Task: estimate the PBEsol on HSE06 geometries result for the F_O-Hf_Zr complex in monoclinic zirconia (#14) (charge 0, spin 1/2, on the O site with 3 Zr at a mean 2.09 Å, about C1 symmetry, nucleus: Zr with 7 O at 2.04 to 2.28 Å, 3.37 Å from the atom with the most spin) (remark: hardly checked against measurements for such a metal; the orbital term is left out, and may be large; the isotropic part lacks core polarization).
Answer: b(⁹¹Zr) (axial hf coupling, A∥ = a + 2b) -1.81 MHz

Task: estimate the ωB97M-V/C-PCM//B3LYP-D4 result for solution-phase (water) hydrolytic cleavage of Ge-H in cluster GeH₂(SiH₃)-H representing SiGe, under acid with H₃O⁺ (direct reaction in 1 M etchant without forming an adduct, 3 extra explicit solvent waters) (remark: this method missed its lab check; ωB97M-V's barriers for Ge and SiGe are far above those from measured etch rates).
Answer: Gibbs free energy of activation ΔG‡ at 25 °C for the greatest climb from the reactants or any previously reached minimum 148.7 kJ/mol and log10 of the per-bond transition state theory rate in s⁻¹ at 25 °C in 1 M etchant -13.3

Task: estimate the DD-PBE0 on HSE06 geometries result for Ir_Al in wurtzite aluminum nitride (#186) (charge -1, spin 3/2, about C3v symmetry, nucleus: N with 4 Al at 1.89 to 1.90 Å, 3.23 Å from the atom with the most spin).
Answer: isotropic ¹⁴N hfcc 2.14 MHz, nitrogen-14 anisotropic hyperfine parameter (A∥ − a)/2 0.39 MHz, quadrupolar coupling constant C_Q for nitrogen-14 -0.06 MHz and ∫(ρ↑ − ρ↓) dV over the atom's Voronoi cell 0.024 electrons

Q: What does r2SCAN+rVV10 give for α-quartz SiO2(10-10) with 7.6 vicinal silanols per nm², after adsorbing 1.5 HF per nm² (1.31 nm² surface cell)?
A: The mean QTAIM (Bader) atomic charge of added F bonded to 1 Si is -0.87 e and the average F–Si distance for added F with 1 bonded Si neighbours is 1.591 Å.

Q: What does r2SCAN+rVV10 give for an isolated Ru adatom at the A-type step (square microfacet) of Hf(0001) (remark: the slab's magnetism may be an artefact)?
A: The step attachment energy at the ascending step edge, relative to the terrace (negative if bound to the step) is -1.268 eV.

Q: What does HSE06 on r2SCAN geometries give for a Ga atom (bonded to 5 O at 1.88 to 2.14 Å) in amorphous In-Ga-O with In:Ga = 1:5 (melt-quench model no. 8, without defects) (remark: such values missed their lab check; a learned potential made the glass)?
A: The C_Q(⁷¹Ga) is -15.9 MHz.

Task: estimate the rev-vdW-DF2 result for a SiBr₂I surface species on tetragonal MoSi₂(110) with Mo and Si in the outermost layer (remark: this method missed its lab check).
Answer: formation energy referenced to gas-phase HBr, SiH₄, HI and H₂ -4.74 eV

Task: estimate the r2SCAN with a full core hole result for an O atom (neighbours Zn at 1.95 Å (which has 5 O), Ga at 1.98 Å (5 O), Ga at 1.99 Å (5 O), Ga at 2.02 Å (5 O)) in amorphous In-Ga-Zn oxide (In:Ga:Zn = 1:4:1) (defect-free, quenched sample 6, 1 eV broadening, energy scale calibrated to ZnO's measured peak) (remark: such values missed their lab check; a learned potential made the glass).
Answer: O K-edge absorption threshold (taken at a cross-section of 0.25 Mb) 532.79 eV, O K-edge absorption centroid position in the 528–548 eV window 539.08 eV, position of the 1st of 2 absorption peaks at the O K edge 535.2 eV and energy of the 2nd of 2 peaks in the O K-edge XANES 538.6 eV